First-principles data

compound & space group & system & theory & remark & work function [eV] \\
\hline
calcium lanthanum sulfide CaLaS2 & - & thin (110)-oriented layer, ≈12-Å-thick layer, film plane {100} in the underlying cubic frame, outermost Ca exchanged for Sr & r2SCAN & - & 1.6 \\
(101) tetragonal intermetallic TaPd5Al4 surface & P4/mmm & slab thickness = 8.7 Å & r2SCAN & - & 4.3 \\
intermetallic PdCu4Zn5 & - & thin (110)-oriented layer, roughly 8 Å in thickness, outermost Zn sites occupied by Cd & r2SCAN & - & 4.4 \\
(010) monoclinic intermetallic BaPdIn surface & C2/m & slab thickness = 7.1 Å & r2SCAN+SOC & - & 2.9 \\
(001) orthorhombic intermetallic Ti5MoMn6 surface & Immm & slab thickness = 12.5 Å & PBEsol & - & 4.6 \\
(110) tetragonal intermetallic NbWMo3 surface & I4mm & slab thickness = 6.7 Å & HSE06 & - & 4.7 \\
(010) orthorhombic intermetallic Fe2CoNi3 surface & Cmmm & slab thickness = 15.7 Å & r2SCAN & - & 4.7 \\
CaYIr & - & (110) film, about 7 Å thick, with Mg for the outermost Ca & PBEsol & - & 3.5 \\
(001) tetragonal intermetallic FeCu8 surface & I4/mmm & slab thickness = 5.3 Å & PBEsol & not the ground state & 4.7 \\
magnesium aluminum boride MgAl2B6 & - & thin (10-10)-oriented layer, approximately 14 Å in thickness, {11-20}-oriented in the parent hexagonal frame, gallium in place of the outermost aluminum & r2SCAN & - & 4.8 \\
Pt8Sn & I4/mmm & (110) surface, 11.8 Å film & r2SCAN & - & 5.5 \\
barium nickel silicide BaNi2Si & - & thin (100)-oriented layer, ~10 Å thick & optB88-vdW & - & 3.0 \\
MgZrZn2 & - & (110) film, about 12 Å thick, with Li for the outermost Mg & r2SCAN & - & 4.3 \\
(001) tetragonal intermetallic SrMgZn surface & P4/nmm & slab thickness = 8.0 Å & r2SCAN & - & 2.3 \\
(11-20) hexagonal Zr4InGeN2 surface & P-6m2 & slab thickness = 4.9 Å & HSE06 & - & 3.3 \\
(10-10) trigonal intermetallic Rh2Au3Zn4 surface & P-3m1 & slab thickness = 11.1 Å & r2SCAN+SOC & - & 4.7 \\
Fe3Al2B2 & Cmmm & (110) surface, 14.2 Å film & r2SCAN & doubtful & 4.6 \\
(110) cubic intermetallic Rh2CuAl surface & Fm-3m & slab thickness = 8.3 Å & rev-vdW-DF2 & - & 5.2 \\
(10-10) hexagonal intermetallic Sr2LaAg6 surface & P6/mmm & slab thickness = 14.2 Å & r2SCAN & - & 3.2 \\
Y3Ag2Al & P-3m1 & (10-10) surface, 8.7 Å film & PBEsol & - & 3.1 \\
(100) monoclinic intermetallic Pd2Au6Al surface & C2/m & slab thickness = 7.0 Å & r2SCAN & - & 4.9 \\
(11-20) hexagonal Ta4CN3 surface & P-6m2 & slab thickness = 4.4 Å & HSE06 & - & 4.2 \\
(11-20) rhombohedral ordered ScTe0.5S0.5 surface & R3m & slab thickness = 7.5 Å & r2SCAN+rVV10 & - & 3.5 \\
Mg4Y3Cu2 & - & (001) film, about 8 Å thick (on the ordered crystal's own axes), with Lu for the outermost Y & WC & - & 2.6 \\